Simulation summary

Within PBEsol, Al6N2P3As in P3m1 ((0001)-plane biaxial strain: +1%) is found to have a total energy per atom referenced to zero strain of 1.891 meV per atom and an average in-plane stress (tensile positive) of 1.826 GPa.
BaMnOsO6 in P312 ((0001)-plane biaxial strain: -1.5%) was studied in SevenNet-0 (machine-learned potential), where its total energy per atom referenced to zero strain equals 3.538 meV per atom and its average in-plane stress (tensile positive) equals -2.431 GPa.
KYbBr3 in Pm-3m ((111)-plane biaxial strain: +1.5%) was studied in MACE-MPA-0 (machine-learned potential), where its total energy per atom referenced to zero strain equals 1.670 meV per atom and its average in-plane stress (tensile positive) equals 0.479 GPa.
Within PET-OMat-S (machine-learned potential), Ni2AuZn in I4/mmm (-0.75% biaxial strain in the (001) plane) is found to have a total energy per atom referenced to zero strain of 0.505 meV per atom and an average in-plane stress (tensile positive) of -0.799 GPa.
Within PBEsol, Ti4AlN3 MAX phase ((10-10)-plane biaxial strain: +3%) is found to have a total energy per atom referenced to zero strain of 25.66 meV per atom and an average in-plane stress (tensile positive) of 11.96 GPa.
Zr4N3 in R3m (+1.6% biaxial strain in (0001), no Poisson relaxation) was studied in r2SCAN, where its total energy per atom referenced to zero strain equals 9.806 meV per atom and its average in-plane stress (tensile positive) equals 6.997 GPa.
VFe2Pd6 in Fmmm (uniaxial strain ε = -2% along [001]) was studied in PET-OMat-S (machine-learned potential), where its total energy per atom referenced to zero strain equals 1.969 meV per atom and its uniaxial stress (tension positive) equals -2.157 GPa.
ordered In0.8Ga0.2Sb in I-4 (under +2.25% shear between [001] and [100]) was studied in PBEsol, where its total energy per atom referenced to zero strain equals 1.327 meV per atom and its shearing stress equals 0.609 GPa.
corundum-type gallium(III) oxide ((10-10)-plane biaxial strain: -2.4%) was studied in MACE-MPA-0 (machine-learned potential), where its total energy per atom referenced to zero strain equals 12.04 meV per atom and its average in-plane stress (tensile positive) equals -8.274 GPa.
Within GFN1-xTB (tight binding), InAlP2 in P-4m2 (+2% uniaxial strain along [001]) is found to have a total energy per atom referenced to zero strain of 1.530 meV per atom and a uniaxial stress (tension positive) of 1.055 GPa.
Mo8Cr in I4/mmm ((001)-plane biaxial strain: -2%) was studied in r2SCAN (remark: doubtful), where its total energy per atom referenced to zero strain equals 22.68 meV per atom.
ordered Zn2S0.5Se0.5Po in I-42m (uniaxial strain ε = +2% along [110]) was studied in r2SCAN, where its total energy per atom referenced to zero strain equals 2.098 meV per atom and its uniaxial stress (tension positive) equals 1.333 GPa.
Within PET-OMAD-S (machine-learned potential), zinc-blende CdS in F-43m (+0.75% shear strain between [110] and [001]) is found to have a total energy per atom referenced to zero strain of 0.112 meV per atom and a shearing stress of 0.190 GPa.
gallium niobate (GaNbO4) in C2/m (+4.5% biaxial strain in (001), no Poisson relaxation) was studied in r2SCAN, where its total energy per atom referenced to zero strain equals 59.98 meV per atom and its average in-plane stress (tensile positive) equals 15.04 GPa.
Within PET-OMAD-S (machine-learned potential), Ta4VW in C2/m (under +0.75% shear between [010] and [001]) is found to have a total energy per atom referenced to zero strain of 0.097 meV per atom and a shearing stress of 0.232 GPa.
AgMnTiS4 in Imma (-3% biaxial strain in the (001) plane) was studied in MACE-MPA-0 (machine-learned potential), where its total energy per atom referenced to zero strain equals 6.817 meV per atom and its average in-plane stress (tensile positive) equals -1.842 GPa.
Within MACE-MPA-0 (machine-learned potential), Sr5N2Se2 in C2/m ((001)-plane biaxial strain: -3%) is found to have a total energy per atom referenced to zero strain of 13.26 meV per atom and an average in-plane stress (tensile positive) of -2.606 GPa.
Within r2SCAN, Sc2ZrNiCu2Al3 in Amm2 ((100)-plane biaxial strain: +1.5%) (remark: doubtful) is found to have a total energy per atom referenced to zero strain of 0.947 meV per atom.
Within r2SCAN, CaCuZn2Se4 in I-42m (uniaxially strained by +2.4% along [110], zero transverse strain) is found to have a total energy per atom referenced to zero strain of 2.934 meV per atom and a uniaxial stress (tension positive) of 1.518 GPa.
Within EAM (force field), PtCu in C2 (-1.2% biaxial strain in the (100) plane) is found to have a total energy per atom referenced to zero strain of 3.627 meV per atom and an average in-plane stress (tensile positive) of -3.860 GPa.
Within MACE-MPA-0 (machine-learned potential), zircon-type scandium orthophosphate in I41/amd (uniaxial strain ε = +2.4% along [100]) is found to have a total energy per atom referenced to zero strain of 3.396 meV per atom and a uniaxial stress (tension positive) of 3.956 GPa.
V8Zn in I4/mmm (uniaxial strain ε = +0.5% along [100]) was studied in PBEsol, where its total energy per atom referenced to zero strain equals -0.045 meV per atom and its uniaxial stress (tension positive) equals 0.103 GPa.
Within PET-OMAD-S (machine-learned potential), CuAsSe4 in C2/m (under +3.6% shear between [100] and [010]) is found to have a total energy per atom referenced to zero strain of -4.965 meV per atom and a shearing stress of -0.076 GPa.
TaNb2VN4 in Pmm2 (+1% biaxial strain in the (001) plane) was studied in PET-OMAD-S+D3(BJ) (machine-learned potential), where its total energy per atom referenced to zero strain equals 4.302 meV per atom and its average in-plane stress (tensile positive) equals 6.890 GPa.
Within PBEsol, InGa5AsSb5 in P3m1 (+1.2% uniaxial strain along [0001]) is found to have a total energy per atom referenced to zero strain of 1.078 meV per atom and a uniaxial stress (tension positive) of 1.119 GPa.
Within PET-OMAD-S (machine-learned potential), stannite-type Cu2ZnGeTe4 ((110)-plane biaxial strain: -0.5%) is found to have a total energy per atom referenced to zero strain of 0.341 meV per atom and an average in-plane stress (tensile positive) of -0.435 GPa.
Within rev-vdW-DF2, CS2 in Pa-3 (+1.6% biaxial strain in the (001) plane, other dimensions held) is found to have a total energy per atom referenced to zero strain of 0.281 meV per atom and an average in-plane stress (tensile positive) of 0.220 GPa.
PdS2O5 in C2/c ((010)-plane biaxial strain: -1.2%) was studied in r2SCAN+rVV10, where its total energy per atom referenced to zero strain equals 0.554 meV per atom and its average in-plane stress (tensile positive) equals -0.318 GPa.
Sc2GeO5 in C2/c (+2% uniaxial strain along [010], other dimensions held) was studied in SG4, where its total energy per atom referenced to zero strain equals 3.411 meV per atom and its uniaxial stress (tension positive) equals 4.662 GPa.
Within PBEsol, 2H-silver aluminum oxide (under +3.6% shear between [11-20] and [1-100]) is found to have a total energy per atom referenced to zero strain of 4.777 meV per atom and a shearing stress of 3.848 GPa.
Within PET-OMat-S (machine-learned potential), Ba2IrO4 in I4/mmm ((001)-plane biaxial strain: +2%) is found to have a total energy per atom referenced to zero strain of 7.862 meV per atom and an average in-plane stress (tensile positive) of 3.697 GPa.
pyrochlore bismuth pyrostannate in Fd-3m ((110)-plane biaxial strain: +1%) was studied in PBEsol, where its total energy per atom referenced to zero strain equals 2.084 meV per atom and its average in-plane stress (tensile positive) equals 2.720 GPa.